First-principles data

Formula	System	Theory	In 5s component of the MO hosting the attached electron after dissociation of the anion [%]	F 2p component of the MO hosting the attached electron after dissociation of the anion [%]	In 5p component of the MO hosting the attached electron after dissociation of the anion [%]	Fraction of the fragmented anion's excess-electron orbital lying outside the occupied free-atom shells [%]	rms radius of the added electron's orbital after fragmentation of the anion [Å]
gaseous InF3(CO)	name: carbonyltrifluoroindium	ωB97M-V//ωB97X-D3(BJ)	50	22	20	7	1.8